compound, symmetry, system, method, remark, result
ZnCd5Se3Te3, "P3m1, No. 156", "Bi_Te (site 2 of 3), site fraction 1/9", r²SCANh, "doubtful: a missing or small moment may come from starting with too little spin, or none", calculated widest gap near the Fermi level 0.725 eV; calculated gap between filled and empty levels 0.000 eV; net spin moment of the cell 0.000 μB; largest spin moment on one atom 0.000 μB
CoCuInBi, Pmc21, "(010) surface, 5.5 Å film", vdW-DF2, -, work function 4.4 eV
Sc-Ni-Ag compound Sc2NiAg, "P4/mmm, No. 123", -, HSE, -, calculated band gap 0.0 eV
In5Ga2As2Sb5, R3m, "neutral Sb vacancy (site 1 of 5), 42-atom cell", r²SCAN+D3(BJ)-ATM, -, density of states within about 0.4 eV of the Fermi level 0.101 states/eV per atom